formula; space group; case; theory; remark; result
Sr₂B₂O₅ (strontium pyroborate); P2₁/c, No. 14; -; G0W0 with spin-orbit coupling; -; theoretical bandgap 7.3 eV
InAlS₃; P6₁, No. 169; -; DFT-HSE06; -; ΔEf -1.0 eV atom⁻¹
La₂Pd₅Cu₅; Pmmm, No. 47; -; DFT-r2SCAN; -; lowest E_f (antisite pair) 0.02 eV
AuAsO4; C2/c; -; DFT-r2SCAN; -; "hole polaron level depth (ε_pol − E_VBM) 0.56 eV; STH binding energy 0.158 eV"
W₃Al₂Si₄; C2, No. 5; -; DFT-r2SCAN; -; "ρ_calc 9.54 g/cc; energy above the lowest-energy combination of other phases -1 meV per atom; cohesive energy Ec 5.80 eV atom⁻¹; DOS(EF) 0.37 per eV per atom"
ZrGeO₄ (zirconium germanate); I4₁/amd, No. 141; -; DFT-HSE06; -; ΔEf -2.7 eV atom⁻¹
La₂Ni₂Zn; Immm, No. 71; -; BEEF-vdW; -; magnetic moment per atom 0.0 μB/atom
Ca₂Pd₃; Immm, No. 71; (1 1 2) slab; DFT-r2SCAN; -; E_vac − EF 3.5 eV
Ca2Al2O5; Ima2; -; the study of doping limits (r2SCAN, against HSE06's band edges); -; "n-type doping limit below the conduction band minimum 0.65 eV; p-type doping limit above the VBM 0.32 eV"
FeIn₁₇Mo₃O₃₆; P1, No. 1; -; DFT-r2SCAN; -; "shear modulus G 62 GPa; E 165 GPa"
SrCu2O2; I41/amd; -; r2SCAN+U; -; incompressibility 84 GPa
YHgIn; P6̄2m, No. 189; (202̄1) slab; DFT-r2SCAN; -; surface energy γ 1.0 J m-2
MgGa2O4; P21/c; (100) surface; DFT-r2SCAN; -; surface energy γ 0.7 J m-2
MnCo; Pm-3m; -; r2SCAN, Reuss's bound at 300 K; -; bulk modulus in the Reuss approximation at T = 300 K from the r2SCAN meta-GGA 193.6 GPa
Ag₃ZnF₆; P2₁/c, No. 14; -; DFT-r2SCAN; -; "shear modulus G 15 GPa; E 42 GPa"
Ba₄Bi₂O; I4mm, No. 107; (1 1 0) slab; r2SCAN+rVV10; a learned potential puts a cut that couldn't be used 0.07 J/m² lower; "electron affinity (semilocal DFT) 1.44 eV; semilocal ionization energy 2.30 eV"